Simulation summary

Formula	Space group	Functional	Energy relative to the composition-weighted average of As2Te3 and As2S3 in their C2/m forms [meV/atom]
As2Te2S	C2/m	r2SCAN+D3(BJ)	52.17